DFT results

GeSiS3 (space group P21/c), neutral Ge vacancy, Ge-rich by r2SCAN+rVV10 -> change in total magnetic moment 0.0 μ_B
Ta2O9Te2 (space group P2_1/c), point defect O_i by HSE -> transition level ε(2+/1+) measured from the VBM 1.70 eV, transition level ε(2+/1+) measured down from the CBM 2.97 eV, transition level ε(1+/2-) measured from the VBM 2.10 eV, transition level ε(1+/2-) measured down from the CBM 2.58 eV
In3AsSe6 (space group P-1), Sn on In's site, site 2i at 0.04 0.17 0.12 by DD-RSH-CAM -> transition level ε(1+/0) measured from the VBM 1.19 eV, transition level ε(1+/0) measured down from the CBM 0.40 eV, transition level ε(0/1-) measured from the VBM 1.22 eV, transition level ε(0/1-) measured down from the CBM 0.37 eV
monoclinic WO3 (space group P21/c) by r²SCAN -> E_hull 0.0 meV/atom, atomization energy per atom 6.44 eV atom⁻¹, crystal density 7.18 g/cm3, formation energy per atom including spin-orbit coupling -2.298 eV atom⁻¹; vs measured: cohesive energy = 2439.8 kJ/mol (enthalpy of atomisation at 298.15 K), density = 7.27 g/cm³ (X-ray density), formation enthalpy = -842.7 kJ/mol (monoclinic, 298 K)